Calculated properties

| Compound | Symmetry | Method | Remark | Alloy formation enthalpy from the Pmmm parent compounds PtPdZn2 and PtPdAl2 [meV/atom] |
|---|---|---|---|---|
| Pt2Pd2Al3Zn | Fmm2 | LDA | doubtful: it includes the strain energy of another functional's geometry | -7.699 |